Computed values

Task: estimate the r²SCAN with HSE06 band edges result for Sb on Se's site in MgZn3Se4 (P-43m) (an ordered alloy, in the growth that favours it most, with chemical potentials relative to the elements of -0.15 eV for Sb and -1.7 eV for Se) (remark: a lower state may be missing; an unsure finite-size correction; not checked against measurements).
Answer: formation energy with Fermi level at valence band top (charge +5) 0.96 eV